Crystal & Case & Functional & Remark & Core-level Hf 4f7/2 binding energy (from the vacuum level of the adsorbate-free surface, calibrated to one measured line) [eV] \\
\hline
aminated monoclinic HfO2(001), with 3.8 bridging NH2 and 3.8 bridging OH per nm² & surface Hf atom (bonded to 5 O and N, and to N of the adsorbate; 1.2 Å below the adsorbate-free surface's top heavy atom) beside intact adsorbed pyridine, coverage 0.95 per nm² & r2SCAN ΔSCF on r2SCAN+rVV10 geometries & its lab check passed, but had no case like this; the surface is metastable, as it has a lower form; its calibration, in a metal, may not carry over; less sure for a transition metal in a compound & 20.67 \\